DFT results

- In2Ga2Te5Se in Cm: r2SCAN+D3(BJ) hole mass (harmonic mean over directions) 0.584 m_e, highest zone-centre vibration of the computed cell 235.1 cm⁻¹, energy of mixing from InGaSe3 and InGaTe3 in the Cmc21 structure 19.93 meV/atom
- triclinic CaGa<sub>4</sub>O<sub>10</sub>Pb<sub>3</sub> in P1: DFT-PBEsol hole mass (harmonic mean over directions) 1.398 m_e, shear modulus (Hill average) 46.52 GPa, Young's modulus (Hill average) 123.1 GPa, highest zone-centre vibration of the computed cell 739.3 cm⁻¹, energy of mixing from Ca2Ga2O5 and Pb2Ga2O5 in the Ima2 structure 3.071 meV/atom, Poisson's ratio (Hill average) 0.323
- monoclinic Br<sub>2</sub>Cs<sub>2</sub>I<sub>4</sub>Th in C2/m: DFT-PBEsol (remark: doubtful) hole mass (harmonic mean over directions) 1.302 m_e
- tetragonal As<sub>4</sub>CdSi<sub>2</sub>Zn in I-4: DFT-r2SCAN hole mass (harmonic mean over directions) 0.202 m_e
- trigonal PtSe<sub>6</sub>SnTi in P312: r2SCAN+rVV10 hole mass (harmonic mean over directions) 0.592 m_e
- tetragonal F<sub>4</sub>MgTl<sub>2</sub> in I4/mmm: EV93 hole mass (harmonic mean over directions) 1.012 m_e
- trigonal CdMg<sub>4</sub>O<sub>6</sub>Zn in P-3m1: DFT-r2SCAN hole mass (harmonic mean over directions) 1.328 m_e, median energy of the optical transitions 10.49 eV
- monoclinic BiS<sub>2</sub>SbTe in P2/m: HSE06+D3(BJ) (remark: doubtful) hole mass (harmonic mean over directions) 0.403 m_e
- rhombohedral AlB<sub>4</sub>N<sub>5</sub> in R3m: GFN1-xTB (tight binding) hole mass (harmonic mean over directions) 2.795 m_e
- trigonal As<sub>2</sub>F<sub>2</sub>O<sub>6</sub>Ti in P-3m1: HLE17 (remark: doubtful) hole mass (harmonic mean over directions) 2.493 m_e
- SrSn5Te6 in C2/m: DFT-r2SCAN hole mass (harmonic mean over directions) 0.101 m_e
- rhombohedral AsI<sub>6</sub>Li<sub>2</sub>Tl in R-3: DFT-r2SCAN hole mass (harmonic mean over directions) 0.472 m_e